Calculated properties

At the DFT-r2SCAN level, ordered Cd0.4Hg0.4Zn0.2Se (R3m) (under biaxial strain of +2.4% in the (10-10) plane, other dimensions fixed) shows a mean distance to the nearest neighbour of 2.633 Å, a shortest distance from Hg to its first shell of neighbours of 2.690 Å and a longest distance from Hg to its first shell of neighbours of 2.712 Å.
At the DFT-r2SCAN level, RbHS (P21/m) (under biaxial strain of +1.5% in the (010) plane, other dimensions fixed) shows a mean distance to the nearest neighbour of 1.929 Å, a shortest distance from S to its first shell of neighbours of 1.345 Å and a longest distance from S to its first shell of neighbours of 1.345 Å.
At the DFT-r2SCAN level, TaCu2Al (P4/mmm) (in the unit cell of TaRh2Al) shows a mean distance to the nearest neighbour of 2.624 Å and a mean distance from the Cu site to its 13 nearest neighbours of 2.776 Å.
According to DFT-r2SCAN, Y2VCu3 (R-3m) (on the lattice of Y2VIr3) has a mean distance to the nearest neighbour of 2.670 Å and a mean distance from the Cu site to its 12 nearest neighbours of 2.898 Å.
According to DFT-r2SCAN, VIr3 (Pm-3m) (+3% uniaxial strain along [001], other dimensions held) has a mean distance to the nearest neighbour of 2.694 Å, a shortest distance from Ir to its first shell of neighbours of 2.694 Å and a longest distance from Ir to its first shell of neighbours of 2.734 Å.
According to DFT-r2SCAN, hexagonal close-packed Lu (under biaxial strain of +3% in the (11-20) plane, other dimensions fixed) has a mean distance to the nearest neighbour of 3.477 Å, a shortest distance from Lu to its first shell of neighbours of 3.477 Å and a longest distance from Lu to its first shell of neighbours of 3.584 Å.
At the DFT-r2SCAN level, LuAsO4 (I41/a) (in the unit cell of LuVO4) shows a mean distance to the nearest neighbour of 1.802 Å and a mean distance from the As site to its 4 nearest neighbours of 1.703 Å.
At the DFT-r2SCAN level, MnHfF6 (R-3) (in the unit cell of MnTiF6) shows a mean distance to the nearest neighbour of 2.009 Å and a mean distance from the Hf site to its 6 nearest neighbours of 1.998 Å.